First-principles data

Compound	Symmetry	System	Theory	Remark	Result
bare anatase TiO2(001)	-	recoil ejection of O from the surface, kick along the outward normal to the O atom, which has 2 O-Ti bonds to the surface and lies 0.01 Å below the highest atom, 1.28 nm² cell at 0 K, one trajectory after a recoil of 10.17 eV	r2SCAN molecular dynamics	-	kinetic energy of the O along the normal (at 59.25 fs) 0.86 eV; kinetic energy of the O along the normal (at 73.99 fs) 0.69 eV
amorphous In-Zn oxide (In:Zn = 1:5)	-	Zn atom (bonded to 4 O; 3.39 Å from the defect) at an O vacancy holding one H (charge +1; as H on metal; the missing O was bonded to 2 In and 2 Zn; nearest metals Zn at 2.0 Å, In at 2.2 Å, Zn at 2.3 Å, In at 2.4 Å and In at 2.8 Å)	DFT (r2SCAN)	such values missed their lab check; a learned potential made the glass	quadrupole coupling C_Q of ⁶⁷Zn 19.8 MHz; field-gradient asymmetry η 0.45
m-zirconium oxide	-	carbon at the oxygen position, 3-fold Zr-coordinated O site, mean distance 2.09 Å, total magnetic moment 0 μB for q = +4 and 1 μB for q = +3	HISS	it has rearranged away from the named sites; the host also self-traps holes; such values missed their lab check	emission width at 0 K (hole capture at charge +3) 0.62 eV
bixbyite indium sesquioxide	Ia-3	rhodium at the indium position, charge +1, spin 1/2, on the In site with 6 O at a mean 2.18 Å, about Ci symmetry, nucleus: In with 6 O at 2.13 to 2.24 Å, 3.34 Å from the atom with the most spin, mean of 2 alike	hybrid DFT (HSE06)	-	quadrupole coupling eQVzz/h of ¹¹⁵In 135 MHz; field-gradient asymmetry η 0.70; net spin on the atom (in its Voronoi cell) -0.001 electrons
unpassivated clean InSb(110) surface	-	reaction SiH4(g) → SiH3* + H* (dissociative adsorption; SiH3 goes to the Sb atom and H to the In atom) at two bonded surface atoms (bare In and bare Sb), 1.80 nm² slab cell	ωB97M-V//r2SCAN+rVV10	not checked against measurements	adsorption energy before reaction (negative if bound) -0.35 eV; reaction energy (from the separated reactants to the product) 0.73 eV; reaction energy (from the separated reactants to the product, at the best site found) -0.28 eV
diamond cubic Si	Fd-3m	Al on Si's site next to Te on Si's site, charge 0, spin 1/2, about C3v symmetry, nucleus: Si with 4 Si at 2.36 Å, 4.26 Å from the atom with the most spin, mean of 3 alike	PBEsol on HSE06 geometries	the cell is far too small for this state	net spin on the atom (in its Voronoi cell) 0.003 electrons
hydroxylated monoclinic HfO2(001) surface (7.6 bridging OH/nm²)	-	C atom (in C4H12HfN2; bonded to 3 H and N; one of 4 alike) of the adsorbed product of the step O-H* + O-Hf(NMe2)3* → (O)2Hf(NMe2)2* + HNMe2 (earlier: Hf(NMe2)4 binds at O-H and loses NMe2 as HNMe2), surface coverage 0.95 nm⁻²	PBEsol ΔSCF on r2SCAN+rVV10 geometries	not checked against measurements; the product may have lower forms	core-level C 1s binding-energy shift (relative to C bonded to 3 H and N in gaseous Hf(NMe2)4, a mean over 8 such atoms) -0.42 eV
2H-aluminium nitride	-	germanium-silicon pair (Ge_Al–Si_Al), charge 0, atom: N with 3 Al at 1.87 to 1.88 Å and 1 Ge at 2.02 Å, 2.0 Å from the defect	r2SCAN ΔSCF	such values missed their lab check	core-level N 1s binding-energy shift (relative to the perfect crystal) -0.15 eV; initial-state part of the N 1s shift (relative to the perfect crystal) 0.23 eV; final-state (screening) part of the N 1s shift (relative to the perfect crystal) -0.38 eV
wurtzite Al0.67Sc0.33N(0001) thin film sandwiched between VN(001) electrodes under short-circuit conditions	-	tFE = 8 cation layers, ordered alloy (minority-cation zigzag chains), B1-VN strained to match the FE, single domain, abrupt electrode/FE interfaces	PBEsol on r2SCAN+rVV10 geometries	the same calculation in r2SCAN+rVV10 missed its lab check; sensitive to spin; includes any change in the interface's bonding	change in the electron barrier on polarization switching (pointing away from the electrode minus toward it) 0.66 eV
ZrSi2	Cmcm	free-standing 0.42 nm diameter [001] nanowire, 3 atoms per repeat, as ZrSi2, in a competing spin state with moments of up to 0.45 μB that sum to 0.47 μB	RPBE on rescaled r2SCAN geometries	-	relative energy per 3-atom cell (above its spin state with moments of up to 0.73 μB that sum to 0.73 μB) 0.027 eV
H2F3⁻-mediated Si–N bond scission in the SiCN model cluster Si(CH3)(NH2)2-NHSiH3 in water	-	3 additional explicit H₂O, etchant at 1 mol L⁻¹, associative reaction path	ωB97M-V/SMD//B3LYP-D4	this method missed its lab check; in ωB97M-V/SMD it lies below a neighboring minimum, so is no barrier from that side	Gibbs energy of the fourth transition state relative to the separated reactants (H transfer, 25 °C) -31.3 kJ/mol
pristine (0001) facet of α-phase Al2O3	-	O atom (in C11H10Co2O5; bonded to C; one of 5 alike) of the adsorbed product of the step CCTBA → CO* + C11H10Co2O5* (CCTBA dissociates at its Co-C bond), surface coverage 0.73 nm⁻²	r2SCAN ΔSCF on r2SCAN+rVV10 geometries	not checked against measurements; the product may have lower forms	initial-state part of the O 1s shift (relative to O bonded to C in gaseous CCTBA) -0.28 eV
bare (0001)-oriented Ru	-	band of the antisymmetric C-H stretch of CH3 bonded to N (2 modes per cell) at the reacting site after the step NMe2* → NMe* + CH3* (earlier: NMe2 is adsorbed alone), lateral cell size 1.0 nm²	rev-vdW-DF2	not checked against measurements; the product may have lower forms	infrared intensity (per cell, field normal to the surface) 0.0 km/mol
SiH2(NEt2)2 adsorbed on W(110), with half a layer of O in threefold hollows (2×1)	-	molecular adsorption, coverage 0.59 nm⁻²	r2SCAN+rVV10	not checked against measurements; at best metastable, as a reacted form is lower in r2SCAN+rVV10	adsorption energy (negative if bound) -1.80 eV
a-InGaZnO (In:Ga:Zn = 2:3:1)	-	Zn atom (bonded to 4 O; 2.97 Å from the defect) at an O vacancy (charge +2; the missing O was bonded to 2 In and 1 Ga; nearest metals In at 1.7 Å, Ga at 2.1 Å, In at 2.5 Å, Ga at 2.8 Å and Zn at 3.0 Å)	LAK on r2SCAN geometries	such values missed their lab check; a learned potential made the glass; includes a lasting rearrangement of the glass	quadrupole coupling C_Q of ⁶⁷Zn 28.3 MHz
the reaction CoCl2* → CoCl* + Cl* on Al/Co-terminated CoAl(110) precovered with 5.5 C2H5 per nm²	-	0.91 nm² cell	harmonic transition-state theory on r2SCAN+rVV10//rev-vdW-DF2	the same calculation in rev-vdW-DF2 missed its lab check on clean surfaces' barriers; the energy of spin polarization is rev-vdW-DF2's; the program warned about an electronic state; the layer rearranges into a higher form than its reference, and a lower one may exist; the saddle has no imaginary mode on a rigid slab; the search may have missed a lower arrangement of the layer; the slab's lower magnetic state isn't used; may be off by tenths of an eV, from the treatment of spin	log10 of the backward rate constant in s⁻¹ (300 °C, per site at unit coverages) 3.4